## TiN(111), with a full layer of O in the places of the next N, and H on one O in three, N atom (in C11H24HfN3, which has no bond to the surface; bonded to 2 C and Hf; one of 2 alike) of reacted HfCp(NMe2)3 (turned into C11H24HfN3 (with H from the slab, with no bond to the surface)), coverage 0.62 per nm²
r²SCAN ΔSCF on r²SCAN+rVV10 geometries results
remark: not checked against measurements; an idealized termination; other products may be lower
initial-state part of the N 1s shift (relative to N bonded to 2 C and Hf in gaseous HfCp(NMe2)3, a mean over 3 such atoms, after adding the adsorbate-free surface's work function): 1.81 eV

## Ta(110) clean surface, reaction TiCl3* → TiCl2* + Cl* (further dissociation; following TiCl4 → TiCl3* + Cl*; the grafted Ti is bonded to four Ta of the surface), surface cell area 1.23 nm²
r²SCAN+rVV10 results
remark: not checked against measurements
E_act, measured from the start of the reaction coordinate: 0.00 eV
energy barrier of the reverse step: 0.07 eV
overall activation energy, largest rise from any state to a later one: 0.00 eV

## hydroxylated (0001) surface of hexagonal La2O3 with 10.0 OH groups per square nanometer, band of the bend of OH bonded to three La (the lower in wavenumber of 2 such; 5 modes per cell) at the reacting site after the step O-H* + MoO2Cl2 → O-MoO2Cl* + HCl, 1.2 nm² supercell
GGA-PBEsol results
remark: not checked against measurements; one of several forms of this termination; the product may have lower forms; rough, from few k-points
in-plane infrared intensity I_x + I_y per cell: 1100 km/mol

## CH2C(O)CCHCHC* → CHC(O)CCHCHC* + H* on Pt(111)
harmonic transition-state theory on rev-vdW-DF2 results
remark: this method missed its lab check on barriers
log10 k_f(200 °C) in s⁻¹: 7.3
log10 k_f(300 °C) in s⁻¹: 8.3
log10 k_f(400 °C) in s⁻¹: 9.0
log10 of the reverse reaction rate per site in s⁻¹ at unit coverages and 300 °C: 6.6

## H_i near the SiO2/Al0.25Ga0.75N interface, both polar faces of Al0.25Ga0.75N, 3.4 Å into the Al0.25Ga0.75N from interface 1, the metal face, (0001), of Al0.25Ga0.75N against SiO2, bonded to 1 N at charge +1, bonded to 2 Al + 1 Ga at charge -1
TASK results
remark: one site in one model; shallow levels aren't counted; its depth differs with its charge
lowest-energy charge state with the Fermi level at the Al0.25Ga0.75N valence band edge: 1 e
q(E_F = E_CBM), Al0.25Ga0.75N: -1 e

## CH3OH* dissociation to CH2OH* and H* on the Ru(10-15) surface at a Cp precoverage of 1.8 nm⁻², 1.69 nm² surface supercell
rev-vdW-DF2 results
remark: this method missed its lab check on clean surfaces' barriers; the barrier may be too high, as the path starts above the reactants' lowest state; the clean surface's cell may differ in width
ΔE_a,app (covered − clean), with gas-phase reference states: 0.48 eV

## oxygen interstitial near the heterointerface of an amorphous HfO2 film on amorphous InGa3Zn2O8, 0.0 Å into the amorphous HfO2 from interface 2, bonded to 2 O at charge +2, bonded to 2 Hf + 1 In + 1 Zn at charge -2, Fermi level at the VBM of amorphous InGa3Zn2O8, against O2 molecules
HISS results
remark: one site in one model; its depth differs with its charge; not checked against measurements
E^f (q = +2): -1.89 eV
E^f (q = +1): -1.07 eV

## beta-Ga2O3 [C2/m], Bi on Ga's site, octahedral Ga site, neutral, 1e20 defects/cm³
r²SCAN + T-matrix and Boltzmann transport results
remark: this method missed its lab check; the longest shear waves are probably too slow
average phonon-defect scattering rate at 1 THz: 3.6 ns⁻¹

## amorphous In-Ga-Zn oxide (In:Ga:Zn = 1:3:2), In atom (bonded to 5 O; to 4 O without the defect; 2.57 Å from the defect) at interstitial H (charge +1; as a hydroxyl; nearest metals Zn at 2.2 Å, Zn at 2.4 Å, In at 2.6 Å, Zn at 2.6 Å and Ga at 2.9 Å)
HSE06 on r²SCAN geometries results
remark: such values missed their lab check, which had only other elements; a learned potential made the glass
indium-115 quadrupolar coupling C_Q: -233 MHz

## gaseous Sn(OMe)4, name: tetramethoxotin
binary-encounter-Bethe (BEB) theory on G0W0 levels//ωB97X-D3(BJ) results
remark: not checked against measurements
total electron ionization cross section at 12 eV: 0.541 Å²
total electron ionization cross section at 15 eV: 2.34 Å²
total electron ionization cross section at 20 eV: 7.03 Å²
total electron ionization cross section at 30 eV: 14.2 Å²
total electron ionization cross section at 50 eV: 20.7 Å²
total electron ionization cross section at 70 eV: 22.5 Å²

## amorphous In-Ga-Zn-O (In:Ga:Zn = 3:1:2), O atom (of a hydroxyl; neighbours In at 2.08 Å (which has 6 O), In at 2.13 Å (6 O), Zn at 2.15 Å (5 O); H at 1.005 Å; 1.01 Å from the defect) at interstitial H (charge +1; as a hydroxyl; nearest metals In at 2.5 Å, Ga at 2.5 Å, In at 2.6 Å, In at 2.7 Å and Zn at 2.8 Å), convolved with a 1 eV broadening function, energies calibrated on the observed peak of ZnO
r²SCAN with half a core hole results
remark: not checked against measurements; a learned potential made the glass
oxygen K-edge photoabsorption cross section at peak 1 of 3: 0.65 Mb
O K-edge XAS intensity at the top of peak 2 of 3 (as a cross section): 1.42 Mb
maximum cross-section of the 3rd of 3 peaks in the O K-edge absorption spectrum: 1.38 Mb

## gaseous Sn(nBu)Cl3, name: butyltrichlorotin
G0W0@ωB97X-D3(BJ)//ωB97X-D3(BJ) results
remark: not checked against measurements
binding energy of occupied level 8 counted down from the HOMO, degenerate levels counted once: 13.5 eV
binding energy of occupied level 9 counted down from the HOMO, degenerate levels counted once: 13.8 eV
binding energy of occupied level 10 counted down from the HOMO, degenerate levels counted once: 14.7 eV
binding energy of occupied level 11 counted down from the HOMO, degenerate levels counted once: 15.5 eV
binding energy of occupied level 12 counted down from the HOMO, degenerate levels counted once: 16.4 eV
binding energy of occupied level 13 counted down from the HOMO, degenerate levels counted once: 17.0 eV